Simulation summary

When monoclinic Cr1 La1 O6 Sb1 (space group Cc, No. 9) (300 K) is calculated with r2SCAN+U, the lattice thermal conductivity (a) is 4.9 W/(m K), the lattice thermal conductivity (b) is 4.7 W/(m K) and the lattice thermal conductivity (c) is 4.0 W/(m K).
When Ga$_{2}$S$_{2}$Se$_{2}$Zn (space group P1) is calculated with r2SCAN (remark: signs depend on the cell's orientation), the Pockels coefficient (r33) is -0.17 pm/V, the Pockels coefficient (r31) is 0.15 pm/V, the Pockels coefficient (r12) is -0.11 pm/V, the Pockels coefficient (r61) is -0.08 pm/V, the Pockels coefficient (r21) is -0.05 pm/V and the Pockels coefficient (r62) is -0.01 pm/V.
When tetragonal SrTiO3 (space group I4/mcm) is calculated with r2SCAN (remark: has imaginary modes), the electronic permittivity is 5.65, the refractive index is 2.38, the birefringence is 0.003, the reflectance below the gap is 0.166, the electronic polarisability is 8.64 Å³ per formula unit and the highest polar longitudinal frequency is 767 cm-1. When SrTiO3 (Pm-3m) is measured, the refractive index is 2.49 (average index). When SrTiO3 (perovskite, Pm-3m) is measured, the electronic permittivity is 5.2. When SrTiO3 (phase not stated) is measured, the size of the birefringence is 0.001 (single crystal, 99% 18O-substituted, ferroelectric, approximate low-temperature maximum, zero field, rotating analyzer).
When PtSnTb (space group Pnma) is calculated with r2SCAN, the plasma energy (a) is 3.0 eV, the plasma energy (b) is 4.7 eV and the plasma energy (c) is 3.4 eV.
When Rb2TiF6 (space group P63mc) is calculated with r2SCAN, the highest polar longitudinal frequency is 655 cm-1.
We ran r2SCAN on P$_{2}$SrZn$_{2}$ (space group P$\bar{3}$m1) and found that its electronic permittivity is 9.52, its ionic permittivity is 7.41, its refractive index is 3.09, its birefringence is 0.097, its reflectance below the gap is 0.261 and its electronic polarisability is 18.1 Å³ per formula unit.
When mawbyite (As$_{2}$Fe$_{2}$H$_{2}$O$_{10}$Pb) is calculated with r2SCAN+U (remark: without LO-TO splitting), the highest zone-center phonon frequency is 3450 cm⁻¹.
When holes in MgSiSr (space group Pnma) is calculated with HSE06 + spin-orbit coupling, the Seebeck coefficient at 900 K (doping 1e+18 per cm³) is -51 μV/K, the Seebeck coefficient at 900 K (doping 1e+19 per cm³) is 116 μV/K, the Seebeck coefficient at 900 K (doping 1e+20 per cm³) is 240 μV/K and the Seebeck coefficient at 900 K (doping 1e+21 per cm³) is 92 μV/K.
We ran r2SCAN on YIrAl (space group Pnma) and found that its percent change of axes for 1 percent of volume (a) is 0.37, its percent change of axes for 1 percent of volume (b) is 0.28 and its percent change of axes for 1 percent of volume (c) is 0.34.
When Cu2Ge(PO4)2(OH)2·4H2O (space group P21/c) is calculated with r2SCAN, the rms displacement along one axis at 298 K (Cu) is 0.096 Å, the rms displacement along one axis at 298 K (Ge) is 0.077 Å, the rms displacement along one axis at 298 K (H) is 0.195 Å, the rms displacement along one axis at 298 K (P) is 0.082 Å and the rms displacement along one axis at 298 K (O) is 0.114 Å.
We ran r2SCAN + spin-orbit coupling on electrons in ZnBeO2 (space group I-42d) and found that its Seebeck coefficient at 900 K (doping 1e+18 per cm³) is -515 μV/K, its Seebeck coefficient at 900 K (doping 1e+19 per cm³) is -319 μV/K and its Seebeck coefficient at 900 K (doping 1e+20 per cm³) is -141 μV/K.
When KNaO$_{2}$Zn (space group C2/c) is calculated with r2SCAN, the static dielectric constant is 13.2.
We ran r2SCAN+rVV10 on Ba6TeSe4 (space group Cmcm) (at 300 K) and found that its frequency below which heat is carried in 100 nm grains (50%) is 45 cm-1 and its frequency below which heat is carried in 100 nm grains (90%) is 77 cm-1.
We ran r2SCAN on pseudo-hollandite Cr$_{5}$RbSe$_{8}$ and found that its vibrational free energy (50 K) is 31 meV/atom, its vibrational free energy (100 K) is 27 meV/atom, its vibrational free energy (200 K) is 8 meV/atom, its vibrational free energy (298 K) is -22 meV/atom, its vibrational free energy (600 K) is -157 meV/atom and its vibrational free energy (1000 K) is -396 meV/atom.
We ran r2SCAN and r2SCAN+rVV10 on Ge$_{2}$SSe (space group R3m) (remark: signs depend on the cell's orientation) and found that its ions' part of the Pockels coefficient (r33) is 1.44 pm/V, its ions' part of the Pockels coefficient (r51) is 1.75 pm/V, its ions' part of the Pockels coefficient (r22) is 0.20 pm/V and its ions' part of the Pockels coefficient (r13) is 0.43 pm/V.
When nickel ditelluride (NiTe$_{2}$) (space group Pa$\bar{3}$) is calculated with r2SCAN, the vibrational free energy (50 K) is 22 meV/atom, the vibrational free energy (100 K) is 17 meV/atom, the vibrational free energy (200 K) is -8 meV/atom, the vibrational free energy (298 K) is -44 meV/atom, the vibrational free energy (600 K) is -198 meV/atom and the vibrational free energy (1000 K) is -463 meV/atom.